Calculated properties

the orthorhombic GeSe(100)/trigonal Te(10-10) interface was studied in r2SCAN+rVV10, where its work of separation per unit area equals 0.32 J m⁻², its smallest cross-interface atomic separation equals 3.23 angstrom and its interface dipole equals -0.03 eV.
the hexagonal InGaO3(10-10)/orthorhombic SrGd2O4(100) interface was studied in r2SCAN+rVV10, where its work of separation per unit area equals 2.36 J m⁻², its smallest cross-interface atomic separation equals 1.91 angstrom and its interface dipole equals 1.90 eV.
Ga on AlP(110) was studied in r2SCAN meta-GGA, where its interface energy equals 0.75 J m⁻².
Within r2SCAN+rVV10, the Mo(110)/Ga2O3(01−12) (corundum structure) interface (remark: the interface didn't stay intact) is found to have an interface spacing of 1.34 angstrom.
Within r2SCAN+rVV10, the Tl(0001)/CeO2(111) (fluorite structure) interface is found to have an interface spacing of 2.54 angstrom.
Within r2SCAN+rVV10, the Ni(111)/HfSiO4(101) (zircon structure) interface is found to have an interface spacing of 2.09 angstrom.
Within r2SCAN+rVV10, the tetragonal CdSiAs2(110)/tetragonal MgSiAs2(110) interface (remark: not checked against measurements) is found to have a valence-band edge of CdSiAs2 above that of MgSiAs2 of 0.37 eV and a conduction-band edge of CdSiAs2 above that of MgSiAs2 of 0.04 eV.
LaZn5 on GaN(0001) was studied in r2SCAN with HSE06 band edges (remark: this method failed its lab check), where its Schottky barrier Φn equals 0.80 eV and its Schottky barrier Φp equals 2.35 eV.
the interface between PdSn3 and AlGaN2(10-10) was studied in r2SCAN with HSE06 band edges (remark: this method failed its lab check), where its Schottky barrier Φn equals 2.01 eV and its Schottky barrier Φp equals 2.17 eV.
Within r2SCAN meta-GGA, the interface between La2Ni3 and 6H-SiC(0001) is found to have an interface energy of 0.96 J m⁻².
the tetragonal HfSiS(001)/hexagonal Co(0001) interface was studied in r2SCAN+rVV10, where its work of separation per unit area equals 1.75 J m⁻², its smallest cross-interface atomic separation equals 2.16 angstrom and its Φ(HfSiS) − Φ(Co) equals -0.30 eV.
the interface between PdH and Si(001) was studied in r2SCAN meta-GGA, where its interface energy equals -0.90 J m⁻².